## Co9AgSn2 in P-3m1
PBEsol results
net spin moment: 1.03 μ_B/atom

## La4InGaN2 in P-6m2
r²SCAN results
calculated band gap E_g: 0.00 eV

## GeSi5 in C222, -1.5% biaxial strain in the (001) plane
SG4 results
E_strained − E_unstrained: 4.809 meV/atom
avg. in-plane stress (+ = tension): -2.554 GPa

## LuSeO3F in P-1, -1% (001) biaxial strain
PBEsol results
directional harmonic mean hole mass ⟨1/m_h*⟩⁻¹: 1.940 m_0

## Al5GaAs5Se in P1, on the lattice of ScAl5As5Se
r²SCAN results
density of states N(E) averaged over approximately E_F ± 0.4 eV: 0.298 states/eV per atom

## PbSnO3 in R-3, on the lattice of CaSnO3
PBEsol results
elastic stiffness coefficient c11: 258.3 GPa
elastic stiffness coefficient c12: 172.1 GPa
elastic stiffness coefficient c13: 61.73 GPa
elastic stiffness coefficient c33: -11.38 GPa
elastic stiffness coefficient c44: 36.34 GPa

## Ge2H6O2S in Cmcm
GW (G0W0@HSE06) results
calculated band gap E_g: 5.69 eV

## MoCu3S4 in P-43m
PET-OMat-S (machine-learned potential) results
minimum optical phonon frequency ω_min at the Γ point (imaginary modes negative): 90.05 cm⁻¹

## Hf2NiSi2 in C2/m, -1.2% (001) biaxial strain
r²SCAN results
lattice constant a: 9.550 Å
b: 3.808 Å
lattice parameter c: 9.436 Å
volumetric mass density: 10.28 g/cm3
nearest-neighbor distance averaged over all atoms: 2.437 Å
shortest Ni–neighbor distance in the first coordination shell: 2.239 Å

## MgRuIn in Amm2
PBEsol results
density of states N(E) averaged over approximately E_F ± 0.2 eV: 0.439 states/eV per atom
Hill shear modulus: 60.36 GPa
Young's modulus (Voigt–Reuss–Hill average): 154.8 GPa
ν_VRH: 0.282
polycrystalline longitudinal sound velocity: 5.009 km/s
v_t (polycrystal): 2.760 km/s

## TaMnIr2 in P4/mmm, ↑↑↓ spin order
BLYP results
highest spin magnetic moment among all atomic sites: 2.699 μ_B

## MnSn2 in I4/mcm, +1.2% (110) biaxial strain
mBEEF results
density of states N(E) averaged over approximately E_F ± 0.2 eV: 0.649 states/eV per atom
spin polarization P close to the Fermi level: -36.69 %
highest spin magnetic moment among all atomic sites: 3.746 μ_B
experimental value: unstrained MnSn2 (CuAl2 (C16) type, I4/mcm): ordered moment 2.36 μB (for Mn, 77 K, neutron diffraction)

## Cr3Te4 in R-3
PET-OMat-S (machine-learned potential) results
Hill shear modulus: 17.46 GPa
Young's modulus (Voigt–Reuss–Hill average): 45.69 GPa
elastic stiffness coefficient c11: 67.34 GPa
elastic stiffness coefficient c12: 27.33 GPa
elastic stiffness coefficient c13: 29.28 GPa
elastic stiffness coefficient c33: 53.25 GPa

## rock-salt RbF in Fm-3m
vdW-DF-C09 results
remark: doubtful
directional harmonic mean hole mass ⟨1/m_h*⟩⁻¹: 2.671 m_0

## MgZnC2N4 in R-3m
LDA results
directional harmonic mean hole mass ⟨1/m_h*⟩⁻¹: 1.275 m_0

## MgCdZn2O4 in Cmmm
EV93 results
effective mass of electrons: 0.21 m_0